DFT results

Σ51 (117)[1-10] symmetric tilt grain boundary in diamond-cubic Si | HSE (remark: from thin grains and few k-points, so it can be tenths of an eV off; may depend on the cell's size) | calculated band-gap energy 1.43 eV | highest filled level measured from the bulk valence band maximum -0.20 eV | lowest unoccupied state relative to the bulk CB minimum 0.10 eV
Al/Ir-terminated (110) face of IrAl with one bromine atom substituted at a top-layer aluminum site, off-site relaxation of Br | rev-vdW-DF2 | signed vertical distance of Br above the clean slab's top atoms 1.34 Å | displacement Δr of Br from its nominal lattice site 1.67 Å | shortest d(Br–Al) 2.57 Å | shortest d(Br–Ir) 2.71 Å | atoms-in-molecules (AIM) charge of bromine -0.42 e | largest shift in a host atom's position 0.18 Å